According to DFT-r2SCAN, CuNpF6 [P-1] has a modulus of the Cu atomic spin moment with SO coupling of 0.76 Bohr magnetons, a modulus of the Np atomic spin moment with SO coupling of 2.38 Bohr magnetons and a total spin moment M_spin with spin–orbit coupling (SOC) of 1.88 μB per formula unit.
At the DFT-r2SCAN level, MnRuIr3 [C2/m] shows a modulus of the Mn atomic spin moment with SO coupling of 3.49 Bohr magnetons and a modulus of the Ru atomic spin moment with SO coupling of 0.43 Bohr magnetons.
According to DFT-r2SCAN, PuTa3O10 [Fddd] has a modulus of the Pu atomic spin moment with SO coupling of 2.42 Bohr magnetons and a total spin moment M_spin with spin–orbit coupling (SOC) of 2.91 μB per formula unit.
According to DFT-r2SCAN, TlRuF6 [R-3m] has a modulus of the Ru atomic spin moment with SO coupling of 1.61 Bohr magnetons.
According to r2SCAN+U+rVV10, Cr3TeBr7 [P3m1] has a modulus of the Cr atomic spin moment with SO coupling of 3.06 Bohr magnetons and a modulus of the Te atomic spin moment with SO coupling of 0.32 Bohr magnetons.
According to DFT-r2SCAN, UYAsO [P4/nmm] has a modulus of the U atomic spin moment with SO coupling of 1.95 Bohr magnetons.
According to r2SCAN+rVV10, NpAgRbBr6 [P-31c] has a modulus of the Np atomic spin moment with SO coupling of 2.83 Bohr magnetons and a total spin moment M_spin with spin–orbit coupling (SOC) of 2.88 μB per formula unit.
According to DFT-r2SCAN, Ti2VSn [P4/mmm] has a modulus of the Ti atomic spin moment with SO coupling of 0.53 Bohr magnetons and a modulus of the V atomic spin moment with SO coupling of 1.43 Bohr magnetons.
According to r2SCAN+rVV10, NH4NiWSe4 [P1] has a modulus of the Ni atomic spin moment with SO coupling of 0.72 Bohr magnetons.
At the DFT-r2SCAN level, Mn2FePt [I-4m2] shows a modulus of the Fe atomic spin moment with SO coupling of 2.91 Bohr magnetons, a modulus of the Pt atomic spin moment with SO coupling of 0.15 Bohr magnetons and a total spin moment M_spin with spin–orbit coupling (SOC) of 2.82 μB per formula unit.
According to r2SCAN+rVV10, Cd2Eu2KSb3 [Pnma] has a modulus of the Eu atomic spin moment with SO coupling of 6.85 Bohr magnetons and a total spin moment M_spin with spin–orbit coupling (SOC) of 13.93 μB per formula unit.
According to r2SCAN+U, OsCuF7 [Imma] has a modulus of the Cu atomic spin moment with SO coupling of 0.79 Bohr magnetons and a modulus of the Os atomic spin moment with SO coupling of 1.32 Bohr magnetons.